DFT results

SrMg2N2 in P-3m1, #164, (11-20) facet, 7.3 Å film by PBE0@PBE -> calculated lowest direct bandgap 2.298 eV
Al2In2Sb3N in Cmm2, #35 by GGA-PBEsol (remark: doubtful: the cell and its end members may not have kept one structure) -> mixing energy relative to In4Sb3N and Al4Sb3N in the P-43m structure -19.11 meV/atom
Ga3Al2PAs4 in R3m, #160 by GGA-PBE (remark: without LO-TO splitting) -> ω_max(Γ) 420 cm^-1
Ni4MnAl3 in Im-3m, #229 by GGA-PBE (remark: not the ground state) -> average DOS within approximately ±0.4 eV of the Fermi level 0.585 states/eV per atom, DOS spin polarization near E_F -24.38 %, largest atomic spin magnetic moment 3.140 Bohr magnetons